Calculated properties

When a Si vacancy near the interface of HfO2 on Si(001) (1.7 Å into the Si from interface 1, the upper (001) face of Si against HfO2, at a site bonded to 4 Si) is calculated with HISS (remark: one site in one model; includes a wider rearrangement of the stack; not converged with the cell's size; the same calculation in HSE06 missed its lab check), the effective correlation energy U_eff at charge state +1 is 1.65 eV and the effective correlation energy U_eff at charge state 0 is -1.07 eV. When a Si dangling bond (backed by three Si, a centre of the Pb family) near the interface of interface model 2 of SiO₂ on Si(001) (distance from interface 2 into the Si: 1.3 Å) is calculated with r²SCAN (remark: one site in one model; the same calculation in HSE06 failed its lab check), the effective correlation energy U_eff at charge state 0 is 0.88 eV. We ran HISS on the N dopant at the O site of amorphous In-Zn-O with cation ratio In:Zn = 2:1 (on a fourfold-coordinated O site with In neighbors at 2.10, 2.18, 2.26 and 2.26 Å in the defect-free host) (remark: a learned potential made the glass; not checked against measurements, and a related check on crystals missed; a single hole may be bound too weakly; one site in one model) and found that its correlation energy U is -0.36 eV. When an N vacancy near the interface of Si₃N₄ on the polar faces of GaN (6.0 Å into GaN from interface 2, N-polarity (0001̄) face of GaN touching Si₃N₄, 4 bonds to Ga) is calculated with HISS (remark: one site in one model; the same calculation in HSE06 missed its lab check), the effective correlation energy U_eff at charge state +2 is -0.03 eV, the effective correlation energy U_eff at charge state +1 is 2.78 eV and the effective correlation energy U_eff at charge state 0 is 0.08 eV.